DFT results

Calculations on NiPS3 (C2/m) (+1% biaxial strain in the (001) plane) with PBE+D3(BJ) yield a maximum distance from P to its first-shell neighbors of 2.173 Å and a lattice strain perpendicular to the (001) planes of -0.422 %.
Calculations on Ta8C5 (#166) with MACE-MPA-0 (machine-learned potential) yield an incompressibility of 275 GPa.
With PET-OMat-S (machine-learned potential), we obtain for InGaPSb (#156) a V/N of 28 Å³/atom.
With rVV10, we obtain for KZn2Ga (#216) an electronic density of states near the Fermi level (within about 0.2 eV) of 0.487 states/eV per atom and a Fermi velocity averaged over the Fermi surface of 7.541 10⁵ m/s.
Measurements on MgO (Fm-3m) find a Poisson's ratio of 0.18 (cubic), a longitudinal speed of sound of 9.32 km/s (293 K), a transverse speed of sound of 5.9974 km/s and a Debye temperature of 946 K (limit as T approaches 0 K). Calculations on periclase (MgO) with DFT-PBE yield a ν_VRH of 0.195, a longitudinal sound velocity v_l (polycrystalline) of 9.392 km/s, a transverse elastic wave velocity in the polycrystal of 5.781 km/s and a Debye temperature (elastic) of 894.5 K.
Calculations on a sheet of VSnS4 (on the lattice of NbSnS4) with DFT-PBEsol yield an E_vac − E_F of 6.1 eV.
With DFT-PBEsol, we obtain for Ti2SiGe (Pmmm) (-1.5% biaxial strain in the (001) plane) an electronic density of states near the Fermi level (within about 0.2 eV) of 0.611 states/eV per atom and a mean in-plane stress (negative in compression) of -4.139 GPa.
With DFT-PBE, we obtain for CoCu (#25) ((001) biaxial strain, ε = -0.75%) an electronic density of states near the Fermi level (within about 0.2 eV) of 1.055 states/eV per atom, a spin polarization around the Fermi energy of -69.00 % and a maximum local spin moment of 1.552 Bohr magnetons.